{"formula": "CrRh₃ intermetallic", "sg": "P6₃/mmc", "case": "(0001) slab, d_slab = 6.3 Å", "xc": "r²SCAN", "remark": "doubtful", "specific surface energy [J/m²]": 2.1}
{"formula": "ordered MoS₁.₇₅Te₀.₂₅", "sg": "Cm", "case": "V(Mo)× center (site 4 of 4), pure-element reservoirs, 24-atom supercell", "xc": "r²SCAN+D3(BJ)", "E_f [eV]": 5.0}
{"formula": "Hf₄Mn intermetallic", "sg": "I4/m", "case": "Ti(Hf) center, 1/20 substitution", "xc": "r²SCAN+SOC", "N(E) within ~0.4 eV of EF [states/eV per atom]": 0.890}
{"formula": "Sr2AuIn3", "sg": "Cm", "xc": "PET-OMat-S (machine-learned potential)", "bulk modulus B [GPa]": 39}
{"formula": "Ce₂Pd₂Pb intermetallic", "sg": "P4/mbm", "case": "(100) slab, d_slab = 11.7 Å", "xc": "GGA-PBEsol", "specific surface energy [J/m²]": 1.4}
{"formula": "Mg₂RhSi (magnesium rhodium silicide)", "sg": "P6₃/mmc", "case": "(101̄0) slab, d_slab = 7.2 Å", "xc": "HISS", "vacuum work function [eV]": 3.7}
{"formula": "Mn₃VCr₃Ru intermetallic", "sg": "Pmmm", "xc": "AM05", "remark": "doubtful: it includes the strain energy of another functional's geometry", "ΔE_mix vs. Pmmm V₄Cr₃Ru and Pmmm Mn₄Cr₃Ru [meV/atom]": 13.50}
{"formula": "Al₅InGa₆O₁₈ (aluminum indium gallium oxide)", "sg": "P1", "xc": "GGA-PBEsol", "remark": "doubtful", "hole effective mass (harmonic mean over directions) [mₑ]": 4.688}
{"formula": "LiSr₂SiO₄F", "sg": "P2₁/m", "xc": "r²SCAN", "computed widest DOS gap near the Fermi level EF [eV]": 5.787, "computed ε(lowest unoccupied) − ε(highest occupied) [eV]": 5.787}
{"formula": "CaY₂ZrP₄ (calcium yttrium zirconium phosphide)", "sg": "P2/m", "xc": "DFT-LDA", "N(E) within ~0.4 eV of EF [states/eV per atom]": 0.177}
{"formula": "Sc4ZrN4", "sg": "I4/m", "xc": "r²SCAN", "lattice constant a [Å]": 7.193, "lattice constant c [Å]": 4.500}
{"formula": "stannite Cu2CdSiTe4", "sg": "I-42m", "xc": "r²SCAN", "computed widest DOS gap near the Fermi level EF [eV]": 0.735, "computed ε(lowest unoccupied) − ε(highest occupied) [eV]": 0.735}